[ωB97M(2)//PBE0-D3(BJ)] gas-phase reaction Si(tBu)(OMe)3 → SiH(OMe)3 + Me2C=CH2 (remark: not checked against measurements): reaction enthalpy at 298 K = 111.7 kJ/mol
[r2SCAN-D4//ωB97X-D3(BJ)] homogeneous gas reaction WO₂Cl₂ + BH₃ → WH(O)(BH₂O)Cl₂ (addition route) (remark: not checked against measurements): reaction enthalpy at 298 K = -97.0 kJ/mol